Simulation summary

Crystal	Space group	Case	Method	Remark	Result
TaN(001)/a-SiO2/TaN(001) stack with 4.0 extra O atoms per nm²	-	O atom (bonded to 1 Si at 1.66 Å and 1 Ta at 1.92 Å with an angle of 141°; 2.7 Å from the defect's centre; 2.2 Å into the amorphous SiO2 from the electrode's outer plane) at interstitial N (2.0 Å into the amorphous SiO2 from the electrode's outer plane) in a stack	LAK ΔSCF on r2SCAN geometries	atoms' shifts narrowly missed their lab check; one small model of the interface; atoms move off their sites	XPS binding-energy shift of O 1s from the same atom's defect-free value -1.93 eV
dried amorphous SiO2, with strained, exposed Si and 1.4 free OH per nm²	-	O atom (bonded to O, and to Si of the surface) of intact adsorbed O3, coverage 0.69 per nm²	r2SCAN ΔSCF on r2SCAN+rVV10 geometries	not checked against measurements; one small patch, and a learned potential made the glass; the surface is metastable, as it has a lower form; less sure, as electrons probably drifted into a level that the hole pulls down	O 1s BE shift (reference: O attached to O in O3 vapor) -3.00 eV; final-state contribution ΔE_final to the O 1s BE shift from O bonded to a neighboring O in gaseous O3 -2.68 eV
a-Hf0.5Zr0.5O2 on a-SiO2	-	O atom (bonded to 3 Zr at 2.06 to 2.16 Å; 2.2 Å from the defect's centre; 5.6 Å into the amorphous Hf0.5Zr0.5O2 from the interface) at interstitial H (charge +1; 4.6 Å into the amorphous Hf0.5Zr0.5O2 from the interface) in a stack	PBEsol ΔSCF on HSE06 geometries	atoms' shifts narrowly missed their lab check; one small model of the interface	XPS binding-energy shift of O 1s from the same atom's defect-free value 0.20 eV; initial-state contribution to the O 1s core-level shift relative to the same atom without the defect 0.25 eV; O 1s chemical shift due to final-state effects, relative to the same atom in the defect-free system -0.05 eV
HfO2/SiO2 on Si0.5Ge0.5(001) pseudomorphically strained to Si	-	O atom (bonded to 1 Si at 1.64 Å and 1 Hf at 1.96 Å with an angle of 127°; 2.0 Å into the amorphous SiO2 from the SiO2/HfO2 interface nearest the channel's upper face) in a stack	PBEsol ΔSCF on HSE06 geometries	atoms' shifts narrowly missed their lab check; one small model of the interface; the alloy is an ordered stand-in; a final state kept from drawing electrons into an empty level	O 1s core-level shift relative to the mean binding energy inside the amorphous SiO2 on the channel's top face -0.70 eV; initial-state term of the O 1s XPS chemical shift, measured from the mean peak position within the amorphous SiO2 layer on the upper channel surface -0.15 eV; O 1s BE shift due to final-state effects, relative to the average line inside the amorphous SiO2 layer on the upper side of the channel -0.55 eV
a-Al2O3 on a-InGaZn4O7	-	O atom (bonded to 1 Ga at 1.86 Å and 3 Zn at 2.00 to 2.11 Å; 3.3 Å from the defect's centre; 4.2 Å into the amorphous InGaZn4O7 from the interface) at an O vacancy (charge +2; 1.0 Å into the amorphous InGaZn4O7 from the interface) in a stack	r2SCAN ΔSCF on HSE06 geometries	atoms' shifts narrowly missed their lab check; one small model of the interface; includes a wider rearrangement of the stack	O 1s XPS peak shift toward higher binding energy from the average position inside the amorphous InGaZn4O7 before the defect is introduced 0.54 eV
hydroxylated m-HfO2(-111) termination (per nm²: 2.3 terminal OH, 2.3 μ-OH, 2.3 H2O)	-	O atom (in C5HF6O2; bonded to C, and to Hf of the surface) of reacted hexafluoroacetylacetone (enol) (split into C5HF6O2 (on Hf) and H (on O)), adsorbed at a surface density of 0.76 × 10¹⁴ per cm²	PBEsol ΔSCF on r2SCAN+rVV10 geometries	not checked against measurements; other products may be lower	O 1s binding energy shift with respect to O bonded to C in Hhfac vapor -1.95 eV
amorphous In-Ga oxide (In:Ga = 3:1)	-	O atom (neighbours Ga at 1.86 Å (which has 4 O), In at 2.09 Å (5 O), In at 2.22 Å (5 O); 2.57 Å from the defect) at an O vacancy (charge 0; the missing O was bonded to 3 In and 1 Ga; nearest metals Ga at 1.6 Å, In at 2.0 Å, In at 2.3 Å, In at 2.7 Å and Ga at 3.4 Å)	r2SCAN ΔSCF	not checked against measurements; a learned potential made the glass; it may ionize in a larger cell	O 1s XPS binding energy shift vs. the mean over O atoms in the defect-free film 0.06 eV
a-HfO2 on a-SiO2	-	O atom (bonded to 2 Si at 1.67 to 1.68 Å and 1 Hf at 2.38 Å; 2.6 Å from the defect's centre; 1.5 Å into the amorphous SiO2 from the interface) at interstitial H (charge -1; 1.8 Å into the amorphous SiO2 from the interface) in a stack	r2SCAN ΔSCF on HSE06 geometries	atoms' shifts narrowly missed their lab check; one small model of the interface	XPS binding-energy shift of O 1s from the same atom's defect-free value -0.59 eV
amorphous SiO2 on amorphous InGaZnO4 (model 2)	-	O atom (bonded to 1 Al at 1.76 Å and 2 Zn at 1.91 to 1.95 Å; bonded to the added Al; 5.5 Å into the amorphous InGaZnO4 from the other interface) at Al on Ga's site with added H (charge +1; 6.3 Å into the amorphous InGaZnO4 from the interface) in a stack	r2SCAN ΔSCF on HSE06 geometries	atoms' shifts narrowly missed their lab check; one small model of the interface; includes a wider rearrangement of the stack	XPS binding-energy shift of O 1s from the same atom's defect-free value 0.07 eV
hexagonal La2O3	P-3m1	(Si_{La} + F_{O}) complex, charge +2, on the O site with 6 La at 2.73 Å, atom: O with 1 Si at 1.65 Å and 3 La at 2.65 to 2.85 Å, 1.7 Å from the defect	HSE06 ΔSCF on r2SCAN geometries	such values missed their lab check	O 1s XPS chemical shift vs. the equivalent site in the defect-free crystal 1.32 eV; O 1s BE shift referenced to the mean over O sites in the pristine host 1.45 eV
alpha-quartz GeO2	-	(v_{O} + v_{O}) complex, charge 0, atom: O with 2 Ge at 1.74 to 1.77 Å, 2.8 Å from the defect	r2SCAN ΔSCF	such values missed their lab check	O 1s binding energy shift with respect to the pristine bulk -0.33 eV; initial-state contribution to the O 1s core-level shift relative to the perfect crystal -0.21 eV; final-state contribution to the O 1s core-level shift relative to the perfect crystal -0.12 eV
amorphous Al2O3 on (-201) β-Ga2O3	-	O atom (bonded to 3 Al at 1.78 to 1.84 Å; 4.6 Å from the defect's centre; 3.6 Å into the amorphous Al2O3 from the other interface) at an O vacancy (charge +2; 5.4 Å into the amorphous Al2O3 from the interface) in a stack	PBEsol ΔSCF on HSE06 geometries	atoms' shifts narrowly missed their lab check; one small model of the interface; the glass has partly ordered; includes a wider rearrangement of the stack; atoms move off their sites	XPS binding-energy shift of O 1s from the same atom's defect-free value 1.30 eV; initial-state contribution to the O 1s core-level shift relative to the same atom without the defect 1.24 eV; O 1s chemical shift due to final-state effects, relative to the same atom in the defect-free system 0.06 eV
HfO2/SiO2 (IL)/Si(110)	-	O atom (bonded to 2 Si at 1.60 Å with an angle of 153°; 2.3 Å from the defect's centre; 1.9 Å into the amorphous SiO2 from the SiO2/HfO2 interface nearest the channel's lower face) at interstitial H (charge -1; 0.6 Å into the amorphous SiO2 from the SiO2/HfO2 interface nearest the channel's lower face) in a stack	HSE06 ΔSCF	atoms' shifts narrowly missed their lab check; one small model of the interface	XPS binding-energy shift of O 1s from the same atom's defect-free value -0.76 eV
amorphous InZnO_x (In/Zn = 1/1)	-	O atom (of those within 4 Å) whose 1s level changes most at interstitial H (charge -1)	LAK ΔSCF on r2SCAN geometries	not checked against measurements; a learned potential made the glass; without the cell's charged background, about 0.2 eV higher per unit of positive charge; some sites may ionize in a larger cell; some sites aren't minima in HSE06; some sites include a lasting rearrangement of the glass; most sites probably have a lower form	O 1s core-level binding energy shift relative to the O average in the defect-free film, averaged over the 7 sites bonded to 1 In and 3 Zn -0.07 eV
amorphous InZnO_x (In/Zn = 1/3)	-	O atom (neighbours Zn at 1.95 Å (which has 4 O), Zn at 2.03 Å (5 O), Zn at 2.11 Å (4 O), In at 2.19 Å (5 O); 1.75 Å from the defect) at an O vacancy (charge +2; the missing O was bonded to 1 In and 2 Zn; nearest metals Zn at 2.2 Å, In at 2.2 Å, Zn at 2.2 Å, Zn at 2.5 Å and Zn at 2.8 Å)	HSE06 ΔSCF on r2SCAN geometries	not checked against measurements; a learned potential made the glass; without the cell's charged background, about 0.2 eV higher per unit of positive charge	O 1s XPS binding energy shift vs. the mean over O atoms in the defect-free film 0.12 eV
bare C54-TiSi2(001)	-	O atom (bonded to C, and to Si and Ti of the surface; one of 2 alike) of intact adsorbed Mo(CO)6, coverage 0.64 per nm²	PBEsol ΔSCF on r2SCAN+rVV10 geometries	not checked against measurements; the thin slab distorts; the surface is metastable, as it has a lower form; at best metastable, as a reacted form is lower	core-level shift (CLS) of O 1s, after addition of the surface's pre-adsorption work function, with respect to O bound to C in the free hexacarbonylmolybdenum(0) molecule -4.13 eV